Simulation summary

CaAg$_2$Zn$_2$ [I4/mmm], In dopant on an Ag site (In$_{Ag}$), on 1 of 10 sublattice sites | LDA (remark: doubtful: it includes the strain energy of another functional's geometry) | energy of substitution: -0.22 eV
Sr$_2$AuGa$_4$Ge$_3$ [P-4m2], Cd dopant on an Au site (Cd$_{Au}$), on 1 of 4 sublattice sites | HSE06 | energy of substitution: 0.85 eV
V$_3$Ga$_2$N [P4$_1$32], P dopant on a N site (P$_{N}$), on 1 of 4 sublattice sites | HSE06 (remark: doubtful: it includes the strain energy of another functional's geometry) | energy of substitution: 1.18 eV
LuAlO3 [Imma], Si substituting for Al, 1 in 8 | BEEF-vdW (remark: doubtful: it includes the strain energy of another functional's geometry) | energy of substitution: 4.27 eV
AgIn$_5$ [I4/mcm], Pb dopant on an In site (Pb$_{In}$) (9-fold site), on 1 of 20 sublattice sites | PBEsol (remark: doubtful) | energy of substitution: 0.16 eV
Ga$_5$As$_4$Sb [Cm], Al dopant on a Ga site (Al$_{Ga}$) (site 2 of 5), on 1 of 15 sublattice sites | PBEsol (remark: doubtful) | energy of substitution: -0.22 eV
AgCu$_2$ [Cm], Zn dopant on a Cu site (Zn$_{Cu}$) (site 3 of 6), on 1 of 24 sublattice sites | HSE06 | energy of substitution: -0.33 eV
Ba3HfTi2O9 [P-3m1], Ga substituting for Ti, 1 in 6 | PET-OMat-S+D3(BJ) (machine-learned potential) | energy of substitution: 4.88 eV
Ba$_2$RhCu$_2$ [R-3m], Fe dopant on a Cu site (Fe$_{Cu}$), on 1 of 14 sublattice sites | PBEsol | energy of substitution: 0.48 eV
SrPd$_2$GeP [I4mm], Pt dopant on a Pd site (Pt$_{Pd}$), on 1 of 10 sublattice sites | PBEsol | energy of substitution: 0.03 eV
CsLi$_2$YBr$_6$ [P1], Cd dopant on a Li site (Cd$_{Li}$) (site 2 of 2), on 1 of 6 sublattice sites | r²SCAN | energy of substitution: 3.06 eV
RaCa2Sb2 [P-3m1], Te substituting for Sb, 1 in 12 | PBEsol | energy of substitution: -0.51 eV